HSE06 on r2SCAN geometries gives an O atom (bonded to 2 In and 1 Ga; 3.30 Å from the defect) at an O vacancy (charge 0; the missing O was bonded to 1 In, 1 Ga and 2 Zn; nearest metals In at 1.5 Å, Ga at 1.8 Å, Zn at 2.2 Å, Zn at 2.7 Å and Ga at 3.5 Å) in amorphous InGaZnO4 (cooled at 3 K/ps) (remark: such values missed their lab check; a learned potential made the glass; includes a lasting rearrangement of the glass) a ¹⁷O quadrupole coupling constant (C_Q) of 3.95 MHz.